Computed values

## Ni₅AsSe₂ [Fmmm]
PBEsol+DMFT results
largest lasting moment of a d shell in the paramagnet: 0.112 μB
largest instantaneous moment of a d shell: 1.020 μB
mass enhancement of the quasiparticles: 1.421

## TaNi₃, slab cut parallel to the (0001) plane, approximately 13 Å thick, with Co on the outermost Ni sites
PBEsol+DMFT results
largest lasting moment of a d shell in the paramagnet: 0.363 μB
largest instantaneous moment of a d shell: 1.466 μB
mass enhancement of the quasiparticles: 1.551